First-principles data

## SiC in P6_3mc, lithium interstitial at the 90-degree C-core basal-plane Shockley partial, 4H polytype, Burgers vector 1/3⟨1-100⟩, line along ⟨11-20⟩, glide plane (0001), core structure: glide set, with the single-period reconstruction, one defect per 12.3 Å of line
r2SCAN results
remark: this method missed its lab check in Si; the clean core has a lower form, which was corrected for
segregation energy to the dislocation with EF at VBM + 0.51 eV, sign chosen so that positive means attraction: 0.85 eV
segregation energy to the dislocation with EF at VBM + 2.07 eV, sign chosen so that positive means attraction: 1.75 eV